DFT results

## Pb4CdSSe4 (space group I4/m), keeping the MgPb4SSe4 lattice
r²SCAN results
theoretical minimum direct band gap: 1.175 eV

## CoMn3Nb2 (space group R-3m)
r²SCAN results
volume per atom: 12.8 Å³/atom

## ordered FeTe0.5Se0.5S (space group Pm)
r²SCAN results
lattice constant a: 4.832 Å
b: 3.563 Å
cell parameter along the c axis: 5.737 Å
ρ: 6.451 g/cm^3
mean nearest-neighbour distance: 2.312 Å
conventional unit-cell parameter β: 94.79 deg

## SnCrS2 (space group R-3m), 120° spiral magnetic order
r²SCAN results
theoretical Eg: 0.00 eV

## Al2MgSe4 (space group Aem2)
MACE-MPA-0 (machine-learned potential) results
formation energy: -0.98 eV/atom

## SnSi4 (space group I-4m2), +1% biaxial strain in the (001) plane
HSE results
theoretical Eg: 0.81 eV

## ordered PbMg0.5Zn0.5Se2 (space group Pmmm)
LDA results
remark: doubtful: it includes the strain energy of another functional's geometry
formation energy: -0.51 eV/atom

## ScYO4 (space group Cm), under biaxial strain of +1% in the (001) plane, other dimensions fixed
GGA-PBEsol results
elastic strain energy: 2.446 meV/atom
mean biaxial stress (tension positive): 3.813 GPa

## NaAs3O4I2 (space group Amm2), at 2 GPa
GGA-PBEsol results
volume per atom: 16.6 Å³/atom

## GaAsO4 (space group C222_1)
HSE results
formation energy: -1.60 eV/atom
expt.: GaAsO4 (P3121): formation enthalpy = -240.6 kcal/mol (298 K)

## Co6Nb6Ta (space group R-3m), under biaxial strain of +1.5% in the (10-10) plane, other dimensions fixed
SevenNet-l3i5 (machine-learned potential) results
elastic strain energy: 9.167 meV/atom
mean biaxial stress (tension positive): 6.556 GPa

## Hg2Mg2Sr (space group I4/mmm), under biaxial strain of +2.4% in the (100) plane, other dimensions fixed
HISS results
average DOS within approximately ±0.2 eV of the Fermi level: 0.497 states/eV per atom
elastic strain energy: 8.839 meV/atom
mean biaxial stress (tension positive): 2.049 GPa

## Pd5AuSb3 (space group P63/mcm), at 2.5 GPa
r²SCAN results
lattice constant a: 8.004 Å
cell parameter along the c axis: 5.694 Å
ρ: 11.51 g/cm^3
mean nearest-neighbour distance: 2.707 Å
mean distance between the antimony site and the 9 closest atoms: 2.836 Å

## In4NPAs2 (space group P3m1)
HSE results
average DOS within approximately ±0.2 eV of the Fermi level: 0.049 states/eV per atom

## ordered Cd0.5Zn0.5Te (space group Pna2_1)
r²SCAN results
electron effective mass: 0.10 mₑ

## Ba3Hf2Se7 (space group I4/mmm)
r²SCAN results
electron effective mass: 0.24 mₑ

## TlRbLi2Te2 (space group P4mm)
MACE-MPA-0 (machine-learned potential) results
elastic modulus C11: 31.82 GPa
elastic modulus C12: 2.16 GPa
elastic modulus C13: 8.43 GPa
elastic modulus C33: 14.49 GPa
elastic modulus C44: 0.29 GPa

## RuLaNa2O6 (space group Fm-3m)
r²SCAN results
average DOS within approximately ±0.2 eV of the Fermi level: 0.419 states/eV per atom

## C36H30Te6 (space group P-1)
HSE06+D3 results
theoretical Eg: 1.74 eV

## TaScN2O (space group P4mm), 10 GPa
GGA-PBEsol results
elastic modulus C11: 310.7 GPa
elastic modulus C12: 108.9 GPa
elastic modulus C13: 136.2 GPa
elastic modulus C33: 177.3 GPa
elastic modulus C44: -34.44 GPa

## Ba4Zn3Al (space group Pmm2), +1.5% shear strain between [100] and [001]
BEEF-vdW results
average DOS within approximately ±0.2 eV of the Fermi level: 0.807 states/eV per atom

## CoCs2H4 (space group I4/mmm)
GGA-PBEsol results
formation energy: -0.05 eV/atom

## VMoTe4 (space group P-3m1), under biaxial strain of +2% in the (0001) plane, other dimensions fixed
HSE results
maximum local spin moment: 1.506 μ_B

## Au2Ir3 (space group R-3m)
BLYP results
remark: doubtful: it includes the strain energy of another functional's geometry
formation energy: 0.37 eV/atom